At the DFT (r2SCAN) level, Tc on Ti's site in rutile TiO2 [P42/mnm] (net spin 0 μB at charge +3 and 1 μB at charge +2) (remark: depends on the cell's size; such barriers missed their lab check, and real ones can be far lower) shows a classical electron-capture energy barrier from the crossing of the configuration-coordinate curves, initial charge +3 of 0.20 eV and a nonradiative electron capture barrier in the Marcus approximation, charge state +3 before capture of 0.20 eV.

At the DD-r2SCAN level, Ge on Al's site in α-Al2O3 [R-3c] (net spin 0 μB at charge -1 and 1 μB at charge -2) (remark: one charge is never the lowest (negative U); such barriers missed their lab check, and real ones can be far lower) shows a classical electron-capture energy barrier from the crossing of the configuration-coordinate curves, initial charge -1 of 0.06 eV and a nonradiative electron capture barrier in the Marcus approximation, charge state -1 before capture of 0.04 eV.

At the DFT (r2SCAN) level, the Hᵢ-Ge_Si complex in 4H-silicon carbide (quasi-cubic Si site, spin moment 1 μB in charge state 0 and 0 μB in charge state -1) (remark: one charge is never the lowest (negative U); the pair isn't bound at some charges; such barriers missed their lab check, and real ones can be far lower) shows a classical electron-capture energy barrier from the crossing of the configuration-coordinate curves, initial charge 0 of 0.70 eV, a nonradiative electron capture barrier in the Marcus approximation, charge state 0 before capture of 0.63 eV and a Marcus barrier for hole capture in charge state -1 of 0.03 eV.

At the DD-r2SCAN level, N on O's site in monoclinic ZrO2 [P21/c] (on the O site with 3 Zr neighbours at a mean 2.09 Å, net spin 1 μB at charge +2 and 0 μB at charge +1, in a metastable form at charge +1) (remark: it has rearranged away from the named sites; one charge is never the lowest (negative U); the host also self-traps holes; from an extrapolated curve; such barriers missed their lab check, and real ones can be far lower) shows a hole capture barrier Eb (classical, CCD, initial charge state q = +1) of 0.12 eV.

According to HISS, the Zn_Ga-Li_Ga complex in wurtzite gallium nitride (net magnetization 1 μB (q = -2), 0 μB (q = -3)) (remark: the pair isn't bound at some charges; such barriers missed their lab check, and real ones can be far lower) has a classical electron-capture energy barrier from the crossing of the configuration-coordinate curves, initial charge -2 of 0.16 eV, a nonradiative electron capture barrier in the Marcus approximation, charge state -2 before capture of 0.19 eV and a Marcus barrier for hole capture in charge state -3 of 0.83 eV.

According to hybrid DFT (HSE06), a C_O center in ferroelectric orthorhombic hafnium oxide (4-fold Hf-coordinated O site, mean distance 2.18 Å, total magnetic moment 1 μB for q = +5 and 0 μB for q = +4) (remark: it has rearranged away from the named sites; one charge is never the lowest (negative U); an unsure charge correction; a lower structure may be missing; such barriers missed their lab check, and real ones can be far lower) has a classical electron-capture energy barrier from the crossing of the configuration-coordinate curves, initial charge +5 of 1.79 eV, a nonradiative electron capture barrier in the Marcus approximation, charge state +5 before capture of 1.26 eV, a hole capture barrier Eb (classical, CCD, initial charge state q = +4) of 0.00 eV and a Marcus barrier for hole capture in charge state +4 of 0.00 eV.

According to DD-r2SCAN, a Ca_Sn center in cassiterite (tin dioxide) (net magnetization 1 μB (q = -1), 0 μB (q = -2)) (remark: the carrier changes its orbital on the way; from an extrapolated curve; such barriers missed their lab check, and real ones can be far lower) has a hole capture barrier Eb (classical, CCD, initial charge state q = -2) of 0.08 eV.

At the DFT (r2SCAN) level, a V_Ge center in rutile germanium dioxide [P4₂/mnm] (net magnetization 2 μB (q = -2), 1 μB (q = -3)) (remark: the carrier changes its orbital on the way; such barriers missed their lab check, and real ones can be far lower) shows a classical electron-capture energy barrier from the crossing of the configuration-coordinate curves, initial charge -2 of 0.51 eV, a nonradiative electron capture barrier in the Marcus approximation, charge state -2 before capture of 0.42 eV and a Marcus barrier for hole capture in charge state -3 of 0.03 eV.